First-principles data

According to learned potential, on a structure that it relaxed and DFT didn't, the (111) facet of Mn3Co20B6 (Fm-3m) (slab: large) has a F adsorption energy from a machine-learned potential (geometry optimized with that potential, not DFT) of -0.674 eV.